Calculated properties

Y₂IrAu (space group No. 225) / DFT-PBE / volume 22 Å³ per atom